Calculations on a complex of a native oxygen interstitial and hydrogen in an interstitial position in alpha-Al₂O₃ [#167] (lowest formation energy configuration for each q) with HSE06 (remark: not checked against measurements) yield a formation energy change ΔE_form at the VBM for defect charge +1 and a -1.5% hydrostatic change in cell volume of 271 meV, a formation energy change ΔE_form at the VBM for defect charge +1 and a +1.5% hydrostatic change in cell volume of -264 meV, a formation energy at -2% (001) biaxial strain relative to the unstrained crystal, charge state +1, Fermi level at the valence band maximum of 666 meV, a formation energy at +2% (001) biaxial strain relative to the unstrained crystal, charge state +1, Fermi level at the valence band maximum of -457 meV, a change in defect formation energy at -1% strain under uniaxial stress along [100] for charge state +1, most favorable orientation, Fermi level at the VBM of 53 meV and a change in defect formation energy at +1% strain under uniaxial stress along [100] for charge state +1, most favorable orientation, Fermi level at the VBM of -142 meV.

Calculations on one impact of a neutral 15 eV Ar atom on HfO₂(1̄11) (monoclinic, fluorinated, 18.3 F/nm²) (incident along the normal, aimed at a point 0.1 Å from the middle of the widest gap between the top atoms, on a line that passes 1.73 Å from F 1.0 Å above the top and 1.85 Å from F 0.3 Å above the top, slab at 0 K, at the moment of the greatest force on the projectile) with r²SCAN (remark: not checked against measurements; one trajectory, not a mean) yield a potential energy with respect to the substrate at rest and the projectile at infinite separation of 10.77 eV.

With PBEsol, we obtain for a random distribution of Pd on the Si sublattice of orthorhombic PdSi [#62] (6.2 defects per 100 lattice sites, i.e. 12% of the Si sublattice) (remark: a cell changed shape, which a film might not allow) a typical nearest-neighbour Si–Si separation of 2.68 Å, a typical distance d(Si–Pd) to the closest Pd atom of 2.40 Å and a typical nearest-neighbour Pd–Pd separation of 2.74 Å.

Calculations on an isolated pair of neutral P and Fe atoms (lowest electronic state found, positive if the Fe end is positive) with scalar-relativistic r2SCAN yield a dipole moment μ at an interatomic distance of 0.5 Å of 0.26 D, a dipole moment μ at an interatomic distance of 0.6 Å of 3.64 D, a dipole moment μ at an interatomic distance of 0.7 Å of 2.77 D, a dipole moment μ at an interatomic distance of 0.8 Å of 2.98 D, a dipole moment μ at an interatomic distance of 0.9 Å of 3.10 D and a dipole moment μ at an interatomic distance of 1 Å of 2.18 D.

With HSE06, we obtain for a complex of oxygen in an interstitial position and a lattice vacancy in Si (charge -1, spin 1/2, about C2v symmetry, nucleus: O with 2 Si at 1.68 Å, part of the defect, 3.05 Å from the atom with the most spin) a ¹⁷O principal hyperfine coupling constant (smallest in magnitude) of 5.96 MHz, a principal component of A(¹⁷O) with the second-largest magnitude of 9.35 MHz, a largest-magnitude principal value of the ¹⁷O hyperfine tensor of 11.0 MHz and an A_iso^core(¹⁷O) of 2.01 MHz.

Calculations on polar orthorhombic (Pca21) Hf0.5Zr0.5O2 with Y on 6.25% of the cation sites and compensating vacancies on 1.56% of the O sites ((111) film at +2% biaxial strain, one quasi-random Hf15Zr15Y2O63 cell, uniform polarization reversal with the polar and spacer layers swapping roles) with PBEsol (remark: not checked against measurements) yield an energy barrier to polarisation reversal, ΔE_b of 26.3 meV per formula unit, an energy of the polarization-reversed state with respect to the starting state, for a fixed dopant arrangement of 9.1 meV per formula unit and a spontaneous polarization P_s (half the switched charge along c) of 43.2 μC/cm2.

Calculations on the surface reaction cyclo[CCCHCHCHCH](a) → CCHCHCHCHC(a) on the Ir(111) facet with harmonic transition-state theory on RPBE//rev-vdW-DF2 yield a log10(k_f/s⁻¹) at 200 °C of 3.0, a log10(k_f/s⁻¹) at 300 °C of 4.8, a log10(k_f/s⁻¹) at 400 °C of 6.1 and a log10 k_b(300 °C) in s⁻¹, backward reaction of 4.9.

Calculations on acetylacetone (enol) adsorbed on bare (100) face of TiN (in-plane cell area 1.16 nm²) with RPBE//r2SCAN+rVV10 (remark: not checked against measurements) yield a molecular ΔE_ads (negative for binding) of -0.11 eV.

Calculations on SiH₂ surface species on a TaSi₂(101̄2) slab with silicon termination with RPBE//rev-vdW-DF2 (remark: the same calculation in rev-vdW-DF2 missed its lab check) yield a formation energy relative to SiH₄(g) and H₂(g) of -0.40 eV.

With r2SCAN-D4//rev-vdW-DF2, we obtain for solid Hf(C5H5)2(OMe)Cl (molecular crystal, space group Pbca, 8 formula units per primitive cell, hypothetical packing copied from the Ti analogue) (remark: the same calculation in rev-vdW-DF2 missed its lab check on differences between like compounds) a static sublimation energy without vibrational contributions of 98.3 kJ mol⁻¹, a Δ_subH at 298 K (approximated by static Δ_subE − 2RT) of 93.4 kJ mol⁻¹ and a change in D4 dispersion energy on sublimation (static, gas minus crystal) of 53.3 kJ mol⁻¹.

Calculations on gas-phase negative ion formation via e⁻ + Al(CF₃)Cl → Al(CF₃)⁻ + Cl with r2SCAN-D4//ωB97X-D3(BJ) (remark: not checked against measurements) yield a thermodynamic energy threshold E_thr at 0 K of 2.89 eV.

With r2SCAN+rVV10 with PBEsol's Born charges and ε∞, we obtain for a rutile (110) TiO₂/GeO₂ SL (2 and 2 cation planes in turn, stress-free, space group Pmma, the ideal rutile cell's axes a ≤ b, single domain at 0 K and fixed strain) (remark: this method missed its lab check; the soft mode is very sensitive to the pseudopotentials; undoped rutile TiO2 comes out much too soft) an out-of-plane ε_r between E = ±1 MV/cm of 26.3, an induced polarization perpendicular to the layers at E = 1 MV/cm of 2.24 μC/cm2 and a dielectric energy density under a field of 1 MV/cm applied normal to the layers of 1.13 J/cm³.

Calculations on F⁻ production by DEA to gas-phase GeOF₂ with GeOF as the neutral fragment with r2SCAN-D4//ωB97X-D3(BJ) (remark: not checked against measurements) yield a thermodynamic energy threshold E_thr at 0 K of 1.14 eV.

Calculations on the etch reaction GaF3(s) + H(Me2amd)(g) → GaF2(Me2amd)(g) + HF(g) (Me2amd = N,N'-dimethylacetamidinate) of GaF₃ (bulk) [R-3c] with RPBE//r2SCAN+rVV10 (remark: only r2SCAN+rVV10 has a lab check's verdict) yield an overall reaction energy per atom removed of 0.63 eV.

Calculations on AlBrI* → AlI* + Br* on the Al-terminated Al₃Ta(110) surface with harmonic transition-state theory on RPBE//rev-vdW-DF2 yield a log10(k_f/s⁻¹) at 200 °C of 7.6, a log10(k_f/s⁻¹) at 300 °C of 8.4 and a log10(k_f/s⁻¹) at 400 °C of 9.0.

With transition-state theory on ωB97M-V//r2SCAN+rVV10, we obtain for the reaction SnH4(g) + H* → SnH3* + H2(g) (exchange with a surface group; the two bonds swap partners) at a surface Ge atom on hydrogen-terminated Ge(110) surface (in-plane supercell area 1.36 nm²) (remark: not checked against measurements) a log10 of the reaction rate per free site in s⁻¹ from the gas at 1 Torr and 300 °C of -15.6, a log10 of the reaction rate per free site in s⁻¹ from the gas at 1 Torr and 400 °C of -12.8, a log10 of the reaction rate per free site in s⁻¹ from the gas at 1 Torr and 500 °C of -10.7, a log10 of the surface reaction rate constant in s⁻¹, starting from the adsorbed state, at 300 °C of -7.9 and a log10 of the surface reaction rate constant in s⁻¹, starting from the adsorbed state, at 400 °C of -4.9.

With r2SCAN+rVV10//rev-vdW-DF2, we obtain for the reaction Ni(tmeda)Cl2* → NiCl2* + tmeda* on Ni/Si-terminated NiSi(111) (tmeda: tetramethylethylenediamine) (remark: the same calculation in rev-vdW-DF2 missed its lab check; may be bound too weakly, as this method favours another spin; the path may rise further; it probably has a faster way to split; only an estimate, as no saddle converged) an intrinsic activation energy of the surface step, from the adsorbed reactant of 0.39 eV and an apparent activation energy relative to the gas-phase reactant of -1.78 eV.

Calculations on wurtzite Al₀.₇₅Sc₀.₂₅N containing 8.33 at.% yttrium relative to total cations (film orientation (0001), +3% biaxial strain, Al₃₂Sc₁₂Y₄N₄₈ simulation cell, one quasi-random structure) with LDA (remark: the same calculation in r2SCAN+rVV10 missed its lab check) yield an electronic dielectric constant in the basal plane of 5.51 and an electronic dielectric constant along [0001] of 5.85.

With RPBE ΔSCF on r2SCAN+rVV10 geometries, we obtain for an O atom (in OH; bonded to H, and to 3 Mo of the surface) of reacted H2O (split into OH (on Mo) and H (on Mo)) on bare Mo(110) slab (coverage = 0.89/nm2) (remark: other products may be lower) an O 1s core-electron binding energy (CEBE) from E_F on a scale anchored to one measured line of 532.35 eV.

Calculations on F on O's site next to a vacancy of O in α-quartz SiO2 [P3221] (charge 0, spin 1/2, about C1 symmetry) with r2SCAN on HSE06 geometries yield a total net spin on fluorine atoms of 0.01 electrons, a total net spin on oxygen atoms of 0.27 electrons and a total net spin on silicon atoms of 0.72 electrons.

Calculations on wurtzite Al₀.₆₇Sc₀.₃₃N with 18.8% Mg on the cation sublattice compensated by V_N on 6.25% of N sites (σ = 0, monodomain, single SQS configuration, Al₂₃Sc₁₆Mg₉N₄₅) with r²SCAN (remark: not checked against measurements) yield a stiffness matrix element C11 of 236 GPa, a stiffness matrix element C12 of 121 GPa, a stiffness matrix element C13 of 104 GPa, a stiffness matrix element C33 of 117 GPa and a stiffness matrix element C44 of 83 GPa.

With r²SCAN, we obtain for an extra Y atom in organosilicate glass (SiCOH) with two methyl groups to three Si (mean over cells' lowest sites) (remark: not checked against measurements; the glass is a bond-switching model) a double donor level (+2/+1) above E_v of 1.61 eV and a donor level (+1/0) above E_v of 4.82 eV.

Calculations on an O atom (neighbours Ga at 1.82 Å (which has 4 O), Ga at 1.83 Å (4 O); 3.11 Å from the defect) at an O vacancy (charge 0; the missing O was bonded to 2 In, 1 Ga and 1 Zn; nearest metals Ga at 2.0 Å, Zn at 2.5 Å, In at 2.6 Å, In at 2.9 Å and Zn at 3.3 Å) in amorphous InGaZnO4 of low density (4.75 g/cm³) with r²SCAN (remark: not checked against measurements; a learned potential made the glass; with the core hole its sign may differ) yield an O 1s binding energy shift in the initial-state approximation, relative to the O mean in the pristine film of -0.51 eV and an O 1s binding energy shift without final-state effects, relative to the same atom in the absence of the defect of -0.50 eV.

With HSE06 on r2SCAN+rVV10 geometries, we obtain for tetragonal P42/nmc Hf₀.₅Zr₀.₅O₂ with Sn substituting 6.25% of the cations (σ = 0, single SQS configuration, Hf₁₅Zr₁₅Sn₂O₆₄) (remark: not checked against measurements) a HOMO offset relative to the polar orthorhombic Pca2_1 phase, with levels aligned at the anions of -0.15 eV and an E_CBM − E_CBM(polar Pca21 phase), aligned at the anions of 0.16 eV.